Computed values

## gas-phase reaction Hf(CH3O)(MeCp)2(CH3) + Si(OH)(NH2)3 → Hf(OSi(NH2)3)(CH3O)(MeCp)2 + CH4, second reactant: a molecular model of a silanol on nitride; surface modeled: silicon nitride
transition-state theory with Eckart tunneling on ωB97M-V//ωB97X-D3(BJ) results
remark: not checked against measurements
log10 of the per-collision reaction probability at 100 °C in the high-pressure limit: -11.5
log10 of the per-collision reaction probability at 200 °C in the high-pressure limit: -10.8
log10 of the per-collision reaction probability at 300 °C in the high-pressure limit: -10.4
log10 of the per-collision reaction probability at 400 °C in the high-pressure limit: -10.0

## pristine (-111) facet of m-ZrO2, C atom (bonded to H, N and C; one of 2 alike) of intact adsorbed pyridine, at a coverage of 0.75/nm²
r²SCAN ΔSCF on r²SCAN+rVV10 geometries results
remark: not checked against measurements
core-level C 1s binding-energy shift (relative to C bonded to H, N and C in gaseous pyridine): -0.01 eV
initial-state part of the C 1s shift (relative to C bonded to H, N and C in gaseous pyridine): 1.31 eV
final-state (screening) part of the C 1s shift (relative to C bonded to H, N and C in gaseous pyridine): -1.32 eV

## reaction Al(N(CH3)2)2(Cp)* → Al(N(CH3)2)2* + (Cp)* on Al-terminated Al3Ta(110)
rev-vdW-DF2 results
remark: the barrier may be too low, as DFT didn't follow the whole path
length of the breaking Al-C bond in the transition state: 3.06 Å
rigid-slab imaginary frequency at the first-order saddle point, given as a positive number: 63 cm-1
Bader charge on the adsorbate in the transition state (net): -1.46 e
zero-point energy contribution to the forward activation barrier: -0.05 eV

## vapor-phase conversion of SiH(CH3)3 and SiH2Cl2 into SiCl(CH3)3 and SiH3Cl by exchange of ligands
ωB97X-D3(BJ) results
ΔS_rxn at 298 K and 1 bar: -5.1 J/(mol K)
zero-point energy correction to the reaction enthalpy: -1.7 kJ mol⁻¹

## AlN(0001), with NH2 on three in four of the top Al atoms and NH3 on the rest, reaction N-H* + Hf(MeCp)2Me(OMe) → N-Hf(MeCp)2Me* + MeOH (with that N pulled off the surface, so that the unit has no bond to the surface; Hf(MeCp)2Me(OMe) = methoxo(methyl)bis(methylcyclopentadienyl)hafnium), 1.00 nm² cell, gas at 10 Pa
transition-state theory on r²SCAN+rVV10 results
remark: this method missed its lab check on sticking probabilities; a higher saddle may lie on the way; a product has no bond to the surface, and might desorb; the polar slab has an unscreened field; with estimated vibrations
lg(r_net / s⁻¹) per site, competing pathways excluded, T = 150 °C: -21.7
lg(r_net / s⁻¹) per site, competing pathways excluded, T = 250 °C: -17.9
lg(r_net / s⁻¹) per site, competing pathways excluded, T = 350 °C: -15.3
lg(r_net / s⁻¹) per site, competing pathways excluded, T = 450 °C: -13.4

## the second transition state in the aqueous cleavage of the Si-N bond of Si(NH2)2(OH)-NHSiH3 (a cluster model of silicon nitride) by H2PO4⁻, 3 further explicit waters, etchant at 1 mol/L, associative path; at this point: H transfer
ωB97M-V/SMD//B3LYP-D4 results
WBI(Si–N_leaving): 0.54
IAO atomic charge at the Si centre: 1.77 e
charge of the departing N atom in the intrinsic atomic orbital basis: -1.08 e

## orthorhombic nickel monosilicide (No. 62)
RPBE results
remark: not checked against measurements
specific Sharvin conductance, (111) plane: 0.613 ×10¹⁵ S/m²
direction-averaged specific Sharvin conductance: 0.597 ×10¹⁵ S/m²

## Si solute at the Σ13 (431)/[-111] symmetrical tilt grain boundary of bcc Mo, solute replacing Mo at 2.9 Å from the GB plane, coverage of 1 atom per 1.01 nm²
r²SCAN results
remark: this method missed its lab check
segregation energy relative to a substitutional site in bulk Mo (negative = favorable segregation): -0.08 eV

## an isolated pair of neutral B and Ti atoms, lowest electronic state found, classical scattering by the repulsive part of the potential, Ti striking B at rest, by laboratory energy
scalar-relativistic r²SCAN results
remark: not checked against measurements
S_n at 543 eV: 300 eV Å²
S_n at 1628 eV: 498 eV Å²
S_n at 5428 eV: 683 eV Å²
S_n at 16284 eV: 797 eV Å²

## an adatom of H on free-standing monolayer GaS
rev-vdW-DF2 results
preferred charge state when the Fermi level lies at the middle of the band gap: 1 e

## gas-phase dissociative electron attachment e⁻ + TeMe(CF3) → Te(CF3)⁻ + CH3
PBE0-D3(BJ)//ωB97X-D3(BJ) results
remark: not checked against measurements
thermodynamic threshold (T = 0 K): -0.22 eV

## e + WFCl4 → Cl + WFCl3+ + 2e (dissociative ionization, gas phase)
B2GP-PLYP-D3(BJ)//ωB97X-D3(BJ) results
remark: not checked against measurements
thermodynamic threshold (T = 0 K): 11.23 eV

## CH3CCH adsorbed on Si-terminated NiSi2(111)
rev-vdW-DF2 results
nearest surface Si distance from adsorbate C: 1.88 Å
nearest surface Ni distance from adsorbate C: 2.17 Å
C–H bond distance in the adsorbate: 1.10 Å
length of the longest C-C bond within the adsorbed species: 1.51 Å

## CH2CHCH_ads → CHCHCH_ads + H_ads on silicon-terminated TaSi2(10-12)
rev-vdW-DF2 results
remark: this method missed its lab check
activation barrier relative to the adsorbed reactant: 0.67 eV

## cubic Si (silicon) (No. 227), copper interstitial at the 90° Shockley partial, Burgers vector 1/6⟨112⟩, line along ⟨110⟩, glide plane (111), core structure: glide set, with the double-period reconstruction, one defect per 15.4 Å of line
HSE06 on r²SCAN geometries results
remark: not checked against measurements
thermodynamically stable defect charge state at the core, midgap Fermi level: 1 e
thermodynamically stable defect charge state in bulk, midgap Fermi level: 1 e
Fermi level above the bulk VBM at which the defect in the bulk changes between charge states +1 and 0: 1.05 eV

## Ru (P63/mmc), interstitial Br, most stable site, Br next to 4 Ru, Br taken from Br2 gas
r²SCAN results
remark: not checked against measurements; the small cell strains the interstitial, raising its energy
heat of solution without zero-point correction: 9.48 eV
dissolution energy including zero-point vibrational energy: 9.54 eV